compound	space group	method	result
Cu2InGaSe4	I-4	GGA-PBEsol	VRH shear modulus G 25.87 GPa; E$_{VRH}$ 68.69 GPa; largest normal-mode wavenumber at the simulation cell's Brillouin-zone center 230.7 cm-1; ΔE$_{mix}$ vs. I$\bar{4}$2d CuGaSe$_{2}$ and I$\bar{4}$2d CuInSe$_{2}$ 3.514 meV atom⁻¹; ν$_{H}$ 0.328; polycrystalline longitudinal sound velocity 4.204 km s⁻¹
AuNaHPS$_{4}$	P1	SevenNet-l3i5 (machine-learned potential)	VRH shear modulus G 3.20 GPa; E$_{VRH}$ 8.20 GPa; largest normal-mode wavenumber at the simulation cell's Brillouin-zone center 2446 cm-1; ν$_{H}$ 0.281; polycrystalline longitudinal sound velocity 1.841 km s⁻¹; v$_{t}$ (polycrystal) 1.016 km s⁻¹
Zr4CN3	P2/m	MACE-MPA-0 (machine-learned potential)	VRH shear modulus G 135.5 GPa; E$_{VRH}$ 338.2 GPa; ν$_{H}$ 0.248; polycrystalline longitudinal sound velocity 7.613 km s⁻¹; v$_{t}$ (polycrystal) 4.407 km s⁻¹; elastic Debye temperature θ$_{D}$ 628.1 K
ScTlSe2	P63/mmc	PET-OMAD-S (machine-learned potential)	VRH shear modulus G 24.86 GPa; E$_{VRH}$ 63.38 GPa; c$_{11}$ 75.95 GPa; c$_{12}$ 29.05 GPa; c$_{13}$ 31.23 GPa; c$_{33}$ 89.01 GPa
ordered Mg$_{0.6}$Zn$_{0.4}$Se	I$\bar{4}$m2	SevenNet-l3i5 (machine-learned potential)	VRH shear modulus G 16.77 GPa; E$_{VRH}$ 44.95 GPa; c$_{11}$ 74.47 GPa; c$_{12}$ 24.61 GPa; c$_{13}$ 40.30 GPa; c$_{33}$ 61.24 GPa
ordered In$_{0.5}$Al$_{0.5}$P$_{0.5}$As$_{0.5}$	R3m	GGA-PBEsol	VRH shear modulus G 35.16 GPa; E$_{VRH}$ 90.22 GPa; c$_{11}$ 123.7 GPa; c$_{12}$ 46.34 GPa; c$_{13}$ 38.04 GPa
Co3NiAl8	Pm-3m	EAM (force field)	VRH shear modulus G 41.81 GPa; E$_{VRH}$ 111.9 GPa; largest normal-mode wavenumber at the simulation cell's Brillouin-zone center 355.0 cm-1; ΔE$_{mix}$ vs. Fm$\bar{3}$m CoAl$_{2}$ and Fm$\bar{3}$m NiAl$_{2}$ -1.938 meV atom⁻¹; ν$_{H}$ 0.339; polycrystalline longitudinal sound velocity 6.388 km s⁻¹
Sn$_{2}$ZnBeAs$_{4}$	I$\bar{4}$	MACE-MPA-0 (machine-learned potential)	VRH shear modulus G 28.82 GPa; E$_{VRH}$ 75.00 GPa; c$_{11}$ 88.72 GPa; c$_{12}$ 48.92 GPa; c$_{13}$ 50.88 GPa; c$_{33}$ 86.74 GPa
BiIrTi$_{6}$	Pm$\bar{3}$	HISS	VRH shear modulus G 64.55 GPa; E$_{VRH}$ 170.9 GPa; c$_{11}$ 289.6 GPa; c$_{12}$ 97.11 GPa; c$_{44}$ 49.15 GPa; ν$_{H}$ 0.323
Ru$_{4}$As$_{6}$BiP	Cm	PET-OMAD-S (machine-learned potential)	VRH shear modulus G 89.93 GPa; E$_{VRH}$ 223.6 GPa; largest normal-mode wavenumber at the simulation cell's Brillouin-zone center 341.3 cm-1; ΔE$_{mix}$ vs. Pm Ru$_{2}$As$_{3}$P and Pm Ru$_{2}$As$_{3}$Bi 13.54 meV atom⁻¹; ν$_{H}$ 0.243; polycrystalline longitudinal sound velocity 5.475 km s⁻¹
ordered Sn$_{0.25}$Ge$_{0.375}$Si$_{0.375}$	Amm2	DFT-LDA	VRH shear modulus G 48.52 GPa; E$_{VRH}$ 118.6 GPa; ν$_{H}$ 0.222; Vickers hardness (empirical model) 7.327 GPa; polycrystalline longitudinal sound velocity 5.337 km s⁻¹; v$_{t}$ (polycrystal) 3.189 km s⁻¹
ordered In$_{0.2}$Ga$_{0.8}$P$_{0.8}$Sb$_{0.2}$	R3m	PET-OMAD-S (machine-learned potential)	VRH shear modulus G 31.20 GPa; E$_{VRH}$ 81.00 GPa; c$_{11}$ 108.1 GPa; c$_{12}$ 45.41 GPa; c$_{13}$ 40.44 GPa; c$_{33}$ 135.1 GPa
AgCuZr	P4/nmm	EAM (force field)	VRH shear modulus G 25.59 GPa; E$_{VRH}$ 70.06 GPa; c$_{11}$ 97.44 GPa; c$_{12}$ 88.86 GPa; c$_{13}$ 78.58 GPa; c$_{33}$ 116.5 GPa
RhScSe	F$\bar{4}$3m	MACE-MPA-0 (machine-learned potential)	VRH shear modulus G 32.54 GPa; E$_{VRH}$ 89.52 GPa; c$_{11}$ 152.4 GPa; c$_{12}$ 103.6 GPa; c$_{44}$ 39.45 GPa; ν$_{H}$ 0.376
BiGaBa	P3m1	DFT-LDA	VRH shear modulus G 21.29 GPa; E$_{VRH}$ 54.18 GPa; c$_{11}$ 73.10 GPa; c$_{12}$ 22.58 GPa; c$_{13}$ 30.15 GPa
Zn$_{5}$HgCdTe$_{7}$	R3m	Stillinger-Weber (force field)	VRH shear modulus G 19.44 GPa; E$_{VRH}$ 51.59 GPa; c$_{11}$ 82.06 GPa; c$_{12}$ 38.09 GPa; c$_{13}$ 33.22 GPa; c$_{33}$ 75.01 GPa
Y$_{3}$Sc$_{4}$N$_{7}$	Immm	GGA-PBEsol	VRH shear modulus G 141.3 GPa; E$_{VRH}$ 339.9 GPa; ν$_{H}$ 0.203; polycrystalline longitudinal sound velocity 8.573 km s⁻¹; v$_{t}$ (polycrystal) 5.236 km s⁻¹; elastic Debye temperature θ$_{D}$ 741.1 K
Sc6Sn2C	Fm-3m	SevenNet-0 (machine-learned potential)	VRH shear modulus G 11.94 GPa; E$_{VRH}$ 33.94 GPa; c$_{11}$ 79.45 GPa; c$_{12}$ 69.01 GPa; c$_{44}$ 20.56 GPa; ν$_{H}$ 0.422
GaAg$_{2}$Ca	R$\bar{3}$m	PET-OMAD-S (machine-learned potential)	VRH shear modulus G 22.83 GPa; E$_{VRH}$ 58.84 GPa; c$_{11}$ 121.7 GPa; c$_{12}$ 52.86 GPa; c$_{13}$ 26.38 GPa; c$_{33}$ 40.45 GPa
AuRhMg$_{4}$	P4/mmm	PET-OMAD-S (machine-learned potential)	VRH shear modulus G 35.27 GPa; E$_{VRH}$ 89.89 GPa; c$_{11}$ 107.2 GPa; c$_{12}$ 68.80 GPa; c$_{13}$ 54.73 GPa; c$_{33}$ 64.23 GPa
LiKSe	P$\bar{6}$m2	PET-MAD-S 1.6+D3(BJ) (machine-learned potential)	VRH shear modulus G 18.52 GPa; E$_{VRH}$ 44.72 GPa; c$_{11}$ 61.58 GPa; c$_{12}$ 16.37 GPa; c$_{13}$ 8.05 GPa; c$_{33}$ 45.36 GPa
Ca$_{3}$SrBa$_{2}$As$_{6}$	R32	DFT-LDA	VRH shear modulus G 26.45 GPa; E$_{VRH}$ 66.97 GPa; largest normal-mode wavenumber at the simulation cell's Brillouin-zone center 234.1 cm-1; ΔE$_{mix}$ vs. P$\bar{6}$m2 BaCaAs$_{2}$ and P$\bar{6}$m2 SrCaAs$_{2}$ 6.700 meV atom⁻¹; ν$_{H}$ 0.266; polycrystalline longitudinal sound velocity 4.284 km s⁻¹
Ag$_{2}$ZrLaSb$_{2}$	P$\bar{3}$m1	SevenNet-0 (machine-learned potential)	VRH shear modulus G 13.94 GPa; E$_{VRH}$ 39.63 GPa; c$_{11}$ 139.1 GPa; c$_{12}$ 94.39 GPa; c$_{13}$ 65.57 GPa; c$_{33}$ 83.40 GPa
La$_{2}$Cu$_{2}$Sb$_{2}$N	I4/mmm	PET-OMAD-S (machine-learned potential)	VRH shear modulus G 14.16 GPa; E$_{VRH}$ 39.85 GPa; c$_{11}$ 98.35 GPa; c$_{12}$ 96.19 GPa; c$_{13}$ 34.86 GPa; c$_{33}$ 122.7 GPa
Al$_{2}$Ru$_{3}$Nb	Cmmm	PET-OMat-S (machine-learned potential)	VRH shear modulus G 104.1 GPa; E$_{VRH}$ 268.4 GPa; ν$_{H}$ 0.289; polycrystalline longitudinal sound velocity 6.385 km s⁻¹; v$_{t}$ (polycrystal) 3.475 km s⁻¹; elastic Debye temperature θ$_{D}$ 473.8 K
Mo$_{4}$Al	I4/m	EAM (force field)	VRH shear modulus G 86.50 GPa; E$_{VRH}$ 223.7 GPa; c$_{11}$ 292.2 GPa; c$_{12}$ 125.1 GPa; c$_{13}$ 117.8 GPa; c$_{33}$ 314.4 GPa
ordered Mg$_{0.25}$Zn$_{0.75}$Se$_{0.75}$Te$_{0.25}$	R3m	PET-MAD-S 1.6 (machine-learned potential)	VRH shear modulus G 24.32 GPa; E$_{VRH}$ 63.23 GPa; c$_{11}$ 91.09 GPa; c$_{12}$ 35.49 GPa; c$_{13}$ 30.17 GPa; c$_{33}$ 100.6 GPa
ordered AlAs$_{0.5}$Sb$_{0.5}$	I$\bar{4}$2d	MACE-MPA-0 (machine-learned potential)	VRH shear modulus G 29.17 GPa; E$_{VRH}$ 75.53 GPa; c$_{11}$ 85.75 GPa; c$_{12}$ 48.40 GPa; c$_{13}$ 49.08 GPa; c$_{33}$ 87.09 GPa
Sn$_{2}$ZrO$_{6}$	P$\bar{3}$1m	rigid-ion Morse (force field)	VRH shear modulus G 121.7 GPa; E$_{VRH}$ 308.8 GPa; c$_{11}$ 392.9 GPa; c$_{12}$ 148.8 GPa; c$_{13}$ 165.9 GPa; c$_{33}$ 280.4 GPa
In$_{2}$Ga$_{4}$N$_{2}$SbAs$_{3}$	P1	PET-OMAD-S (machine-learned potential)	VRH shear modulus G 39.11 GPa; E$_{VRH}$ 100.1 GPa; largest normal-mode wavenumber at the simulation cell's Brillouin-zone center 583.8 cm-1; ΔE$_{mix}$ vs. Imm2 Ga$_{2}$InNSb$_{2}$ and Imm2 Ga$_{2}$InNAs$_{2}$ 10.72 meV atom⁻¹; ν$_{H}$ 0.280; polycrystalline longitudinal sound velocity 4.647 km s⁻¹
Al$_{2}$B$_{3}$N$_{5}$	Imm2	r2SCAN meta-GGA	VRH shear modulus G 206.9 GPa; E$_{VRH}$ 502.7 GPa; ν$_{H}$ 0.214; Vickers hardness (empirical model) 31.25 GPa; polycrystalline longitudinal sound velocity 12.88 km s⁻¹
La$_{3}$Sr$_{3}$P$_{3}$TeSe$_{2}$	Cm	SevenNet-l3i5 (machine-learned potential)	VRH shear modulus G 28.65 GPa; E$_{VRH}$ 72.64 GPa; largest normal-mode wavenumber at the simulation cell's Brillouin-zone center 239.5 cm-1; ΔE$_{mix}$ vs. R3m SrLaPSe and R3m SrLaPTe 5.570 meV atom⁻¹; ν$_{H}$ 0.268; polycrystalline longitudinal sound velocity 4.349 km s⁻¹